formula, space group, case, method, lowest Γ-point phonon frequency excluding acoustic modes (imaginary reported as negative) [cm-1]
InTe, I4/mcm, -, r²SCAN, -31.53
TiW, Cmmm, uniaxial [001] strain of +1.2%, PET-MAD-S 1.6 (machine-learned potential), 136.2
Al5As2P2Sb, Imm2, -, SevenNet-l3i5+D3(BJ) (machine-learned potential), 61.66
Na6SbBi, P-6m2, +2% uniaxial strain along [0001], PBEsol, 39.65
Se, P3_121, (0001) in-plane biaxial strain of +3%, r2SCAN+rVV10, 100.0
ordered Sn0.5Ge0.25Si0.25, P-4m2, at 1.5 GPa, LDA, 59.18
In3SSeTe, Cm, -, PBE+D3(BJ), 35.52
GeSnO3, Amm2, on the lattice of GeTiO3, MACE-MPA-0 (machine-learned potential), -217.2